Calculated properties

compound & symmetry & method & remark & E_form [eV/atom] \\
\hline
Ag2ScAsSe4 & Imma & HSE06 & doubtful: it includes the strain energy of another functional's geometry & -0.67 \\
NaAgZn2F6 & P4/mmm & HSE06 & - & -2.25 \\
MnV₄ & #87 & PET-OMat-S (machine-learned potential) & - & -0.14 \\
ordered PdNiSi₀.₇₅Ge₀.₂₅ & #107 & HSE06 & - & -0.72 \\
AlIrLi₂ & #139 & AM05 & - & -0.25 \\
ZrTl6 & Fm-3m & MS2 & doubtful: it includes the strain energy of another functional's geometry & 0.04 \\
AuIr₃ & #139 & PET-OMat-S (machine-learned potential) & - & 0.32 \\
BC₂Mo₂Sc₂ & #1 & OFR2 & doubtful: it includes the strain energy of another functional's geometry & -0.45 \\
Ge₂Rh & #225 & rSCAN & - & -0.27 \\
MoPtSe₄ & #12 & r2SCAN+rVV10 & - & -0.33 \\
Cr₂O₅Sr & #11 & HSE06 & - & -2.23 \\
InSSc₂ & #160 & PBEsol & - & -1.24 \\
ordered AgCNSe₀.₅S₀.₅ & #6 & PBEsol & - & 0.33 \\
LiNiPdSc & #216 & r²SCAN & - & -0.44 \\
Cd₂N & #60 & HSE06 & - & 0.67 \\
ScZr2Ag3Al3 & Amm2 & PET-MAD-S 1.6 (machine-learned potential) & - & -0.32 \\
ordered AlSb₀.₈As₀.₂ & #166 & LDA & - & -0.06 \\
MnRuSe₂ & #115 & LDA & - & -0.19 \\
ordered SrZnGe₀.₅Sn₀.₅ & #187 & HSE06 & - & -0.55 \\
ordered Cd₀.₂Mg₀.₈S₀.₆Te₀.₄ & #44 & r²SCAN & - & -1.23 \\
Al₂NSn & #194 & RPA@r2SCAN & - & -0.22 \\
Pt₂Sn₂Y & #139 & WC & doubtful: it includes the strain energy of another functional's geometry & -0.60 \\
Co₂FePd & #129 & PET-OMat-S (machine-learned potential) & - & -0.01 \\
GeHfO₄ & #38 & PBEsol & - & -2.51 \\
CoInS₂ & #194 & r²SCAN & - & -0.45 \\
InSc₂Ti & #123 & RPA@r2SCAN & - & -0.21 \\
FeMn & #166 & RPA@PBEsol & not the ground state; doubtful: it includes the strain energy of another functional's geometry & 0.16 \\
CuF₆Sb & #164 & r²SCAN & doubtful: it includes the strain energy of another functional's geometry & -2.09 \\
Ge₃S₄Te₂ & #12 & SevenNet-l3i5 (machine-learned potential) & doubtful: it includes the strain energy of another functional's geometry & -0.10 \\
ordered Mg₂SnS₀.₅Te₂.₅ & #156 & LDA & - & -0.65 \\
NiS₃Sr & #194 & AM05 & - & -0.98 \\
CoHf₄Ru₃ & #47 & PBEsol & - & -0.67 \\